Computed values

Formula, System, Functional, Remark, Result
outward diffusion of B at the Si-terminated ZrSi2(021) surface, "axes c < a < b, 1.6 B atoms/nm², from its most stable site 2.58 to 5.16 Å deep to that up to 2.58 Å deep", RPBE on rescaled rev-vdW-DF2 geometries, "not checked against measurements; metastable, as a structure with a displaced host atom lies lower; the saddle leads to a state with a displaced host atom", overall activation energy (no ZPE) 0.61 eV
a-HfO2 with 6.7 F/nm², "ligand transfer F* + Sn(acac)2 → acac* + SnF(acac), which hands acac to a top Hf atom (originally bonded to 5 F and 1 O), 1.19 nm² surface cell", rev-vdW-DF2//r²SCAN+rVV10, "r2SCAN+rVV10 missed its lab check on barriers; a higher saddle may lie on the way; a lower path may exist; a more strongly bound state lies off this path; one patch of a glass that a learned potential made; the saddle may be that of another motion; the surface is metastable, as it has a lower form", "overall energy barrier, desorption included (largest energy rise from any state to any later state) 0.82 eV"
outward diffusion of O at the Cu(100) surface, "the most weakly bound atom of an adsorbed layer of 5.1 O atoms/nm² (3 per cell), with the others left on the surface, from its most stable site up to 2.15 Å deep to that on the surface", rev-vdW-DF2, not checked against measurements, overall activation energy (no ZPE) 0.44 eV; ΔZPE‡ -0.01 eV; frequency factor at 300 °C 5.3e+12 s⁻¹
Ge(110) surface with each topmost Ge atom bonded to one H atom, "etch step (*Ge)(*GeH)2Ge• + CF3I(g) → (*Ge)(*GeH)2GeI + CF3(g) (the dangling bond taking I from CF3I), 1.36 nm² surface cell", rev-vdW-DF2//r²SCAN+rVV10, r2SCAN+rVV10 missed its lab check on barriers; no saddle was found; semilocal DFT tends to lower or remove radicals' barriers; the barrier from the intact adsorbed state is unknown, "overall activation energy (maximum energy rise from any state to any later state, desorption included) 0.20 eV"
amorphous AlOF, "ligand transfer F* + BBr3 → Br* + BFBr2, which hands Br to a top Al atom (originally bonded to 4 F and 2 O), 1.39 nm² cell", ωB97M-V//r²SCAN+rVV10, r2SCAN+rVV10 missed its lab check on barriers; a lower path may exist; includes a rearrangement after desorption; one site of one small amorphous model; the saddle may be that of another motion; the starting site has a lower form, "overall energy barrier, desorption included (largest energy rise from any state to any later state) 0.89 eV"
"hydroxylated wurtzite ZnO(10-10), with 3.0 terminal OH, 3.0 bridging OH and 3.0 H2O per nm²", "reaction O-H* + SiH3(NiPr2) → O-SiH3* + HNiPr2 (first ligand exchange), 1.34 nm² cell", RPBE//r²SCAN+rVV10, "r2SCAN+rVV10 missed its lab check on barriers; a higher saddle may lie on the way; a lower path may exist; the path ends above the lowest product, and the step's own rise may be far lower; the saddle covers only a later part of the step; the saddle may be that of another motion", "overall activation energy, largest rise from any state to a later one, with desorption included 0.86 eV"
C diffusion into the Si-terminated MnP-type RhSi(011) surface, "axes b < a < c, 1.3 C atoms/nm², from its most stable site on the surface to that up to 2.15 Å deep", BEEF-vdW on rescaled rev-vdW-DF2 geometries, not checked against measurements; a lower route may have been missed, overall activation energy (no ZPE) 1.53 eV
a-Ta2O5 with 4.7 OH/nm², "reaction O-Ti(OiPr)3* + H2O → O-Ti(OH)(OiPr)2* + iPrOH (co-reactant's ligand exchange; following O-H* + Ti(OiPr)4 → O-Ti(OiPr)3* + iPrOH; the grafted Ti is bonded to two O and one OH of the surface), 1.27 nm² surface cell", RPBE//r²SCAN+rVV10, "r2SCAN+rVV10 missed its lab check on barriers; one patch of a glass that a learned potential made; the barrier may be largely the molecule's release from another site; the path ends above the lowest product, and the step's own rise may be far lower", "overall activation energy, largest rise from any state to a later one, with desorption included 0.40 eV"
outward hopping of N atoms at the NiAl(110) surface with Al/Ni termination, "initial state: most stable site 2.15–4.3 Å deep, final state: most stable subsurface site down to 2.15 Å, moving atom: the most weakly adsorbed of 7 N per cell (10.0 nm⁻²), others remain adsorbed", rev-vdW-DF2, "not checked against measurements; the layer reconstructs the surface, and other reconstructions may be lower", overall activation energy (no ZPE) 0.06 eV; ΔZPE‡ -0.02 eV; frequency factor at 300 °C 7.2e+12 s⁻¹
inward transport of oxygen atoms at the (100)-oriented iridium surface, "1.7 O atoms per nm², from the lowest-energy adsorption site to the lowest-energy subsurface site at depth ≤ 2.15 Å", r²SCAN+rVV10 on rescaled rev-vdW-DF2 geometries, "the same calculation in rev-vdW-DF2 missed its lab check; the real surface reconstructs, unlike this one", overall activation energy (no ZPE) 3.41 eV
LiF(100), "ligand transfer F* + HI → I* + HF, which hands I to a top Li atom (originally bonded to 5 F), 1.18 nm² surface cell", RPBE//r²SCAN+rVV10, r2SCAN+rVV10 missed its lab check on barriers; a higher saddle may lie on the way; no saddle was found; the ligand ends on another atom, "overall energy barrier, desorption included (largest energy rise from any state to any later state) 0.62 eV"
fluorinated α-Al2O3(0001) with 10.2 F/nm², "ligand transfer F* + GaCl3 → Cl* + GaFCl2, which hands Cl to a top Al atom (originally bonded to 2 O and 2 F), 1.37 nm² surface cell", RPBE//r²SCAN+rVV10, r2SCAN+rVV10 missed its lab check on barriers; a higher saddle may lie on the way; a more strongly bound state lies off this path; the starting site has a lower form, "overall energy barrier, desorption included (largest energy rise from any state to any later state) 0.76 eV"
MgCl2(10-14), "ligand transfer Cl* + Sn(acac)2 → acac* + SnCl(acac), which hands acac to a top Mg atom (originally bonded to 5 Cl), 1.56 nm² cell", r²SCAN+rVV10, this method missed its lab check on barriers; a lower path may exist; a more strongly bound state lies off this path, "overall energy barrier, desorption included (largest energy rise from any state to any later state) 1.09 eV"
hydroxyl-covered β-Ga2O3(010) surface bearing 5.8 terminal and 5.8 bridging OH groups nm⁻², "reaction O-H* + SnCl4 → O-SnCl3* + HCl (first ligand exchange), 1.37 nm² surface cell", rev-vdW-DF2//r²SCAN+rVV10, "r2SCAN+rVV10 missed its lab check on barriers; the path ends above the lowest product, and the step's own rise may be far lower", "overall activation energy, largest rise from any state to a later one, with desorption included 1.24 eV"
MgF2(110), "ligand transfer F* + TiCl4 → Cl* + TiFCl3, which hands Cl to a top Mg atom (originally bonded to 5 F), 1.58 nm² surface cell", r²SCAN+rVV10, this method missed its lab check on barriers; a higher saddle may lie on the way; no saddle was found; the ligand ends on another atom, "overall energy barrier, desorption included (largest energy rise from any state to any later state) 1.61 eV"
GaN(10-10) surface with every top-layer Ga capped by one NH2 and every top-layer N capped by one H, "reaction N-H* + Ga(NMe2)3 → N-Ga(NMe2)2* + HNMe2 (first ligand exchange), 0.99 nm² surface cell", ωB97M-V//r²SCAN+rVV10, "r2SCAN+rVV10 missed its lab check on barriers; the path ends above the lowest product, and the step's own rise may be far lower", "overall activation energy, largest rise from any state to a later one, with desorption included 1.93 eV"